When Ca2CuFeO4 [#123] is calculated with PBEsol, the net magnetic moment μ is 0.4 μB per atom.